Simulation summary

Crystal	Space group	Functional	Result
Be2ZnSe2Te	I-4m2	DFT-PBEsol	C13 49.26 GPa; C33 105.4 GPa; C44 50.23 GPa; VRH Poisson's ratio 0.255; longitudinal acoustic velocity (polycrystalline average) 4.890 km/s; isotropic aggregate VS 2.805 km/s
rhombohedral Ir3CoSb4S4	R3	DFT-PBEsol	C13 96.36 GPa; C33 259.1 GPa; C44 105.8 GPa; VRH Poisson's ratio 0.245; longitudinal acoustic velocity (polycrystalline average) 5.312 km/s; isotropic aggregate VS 3.086 km/s
rhombohedral IrRbS2	R3m	DFT-PBEsol	C13 41.15 GPa; C33 103.0 GPa; C44 31.73 GPa; VRH Poisson's ratio 0.274; longitudinal acoustic velocity (polycrystalline average) 4.377 km/s; isotropic aggregate VS 2.444 km/s
tetragonal ZnHg2PbS4	I-42m	DFT-PBEsol	C13 50.34 GPa; C33 55.60 GPa; C44 11.83 GPa; VRH Poisson's ratio 0.432; longitudinal acoustic velocity (polycrystalline average) 3.187 km/s; isotropic aggregate VS 1.102 km/s
tetragonal Fr2AsIBr4	I4mm	DFT-HSE06	C13 6.05 GPa; C33 12.57 GPa; C44 5.30 GPa; VRH Poisson's ratio 0.267; longitudinal acoustic velocity (polycrystalline average) 1.771 km/s; isotropic aggregate VS 0.999 km/s
trigonal SnInNaF6	P312	DFT-PBEsol	C13 16.13 GPa; C33 22.14 GPa; C44 9.29 GPa; VRH Poisson's ratio 0.344; longitudinal acoustic velocity (polycrystalline average) 2.963 km/s; isotropic aggregate VS 1.446 km/s
Li2AgPS4	I-42m	DFT-PBEsol	C13 34.70 GPa; C33 47.33 GPa; C44 14.81 GPa; VRH Poisson's ratio 0.350; longitudinal acoustic velocity (polycrystalline average) 4.541 km/s; isotropic aggregate VS 2.180 km/s
rhombohedral BiAgLi2I6	R3	DFT-PBEsol	C13 9.66 GPa; C33 23.11 GPa; C44 6.17 GPa; VRH Poisson's ratio 0.304; longitudinal acoustic velocity (polycrystalline average) 2.216 km/s; isotropic aggregate VS 1.175 km/s
trigonal Al3InP3Sb	P3m1	DFT-HSE06	C13 37.46 GPa; C33 154.8 GPa; C44 32.61 GPa; VRH Poisson's ratio 0.271; empirical Vickers hardness estimate 6.026 GPa; longitudinal acoustic velocity (polycrystalline average) 5.955 km/s
rhombohedral Sr2GeI6	R-3m	rVV10	C13 10.46 GPa; C33 22.82 GPa; C44 6.86 GPa; VRH Poisson's ratio 0.292
hexagonal PdNbS2	P-6m2	DFT-PBEsol	C13 81.99 GPa; C33 468.9 GPa; C44 25.03 GPa; Drude ħω_p (rms average over x, y and z) 3.325 eV; intraband plasma frequency ωp (E ∥ ab) 3.517 eV; free-carrier plasma energy in the c direction 2.903 eV
hexagonal GaAgSc	P-6m2	DFT-PBEsol	C13 56.91 GPa; C33 118.9 GPa; C44 45.57 GPa; Drude ħω_p (rms average over x, y and z) 5.159 eV; intraband plasma frequency ωp (E ∥ ab) 4.123 eV; free-carrier plasma energy in the c direction 6.772 eV
CaSiN2	I-42d	DFT-PBEsol	C13 109.7 GPa; C33 133.4 GPa; C44 111.1 GPa; VRH Poisson's ratio 0.269; longitudinal acoustic velocity (polycrystalline average) 8.585 km/s; isotropic aggregate VS 4.829 km/s
rhombohedral Cd2Mg2CsP3	R-3m	DFT-PBEsol	C13 17.03 GPa; C33 72.12 GPa; C44 23.74 GPa; VRH Poisson's ratio 0.238; longitudinal acoustic velocity (polycrystalline average) 4.408 km/s; isotropic aggregate VS 2.585 km/s
hexagonal ScKTe2	P63/mmc	BEEF-vdW	C13 17.27 GPa; C33 52.72 GPa; C44 16.95 GPa; VRH Poisson's ratio 0.254; longitudinal acoustic velocity (polycrystalline average) 3.562 km/s; isotropic aggregate VS 2.046 km/s
Rb2KNbO4	I-42m	DFT-HSE06	C13 26.57 GPa; C33 49.45 GPa; C44 10.39 GPa; VRH Poisson's ratio 0.357; longitudinal acoustic velocity (polycrystalline average) 3.679 km/s; isotropic aggregate VS 1.735 km/s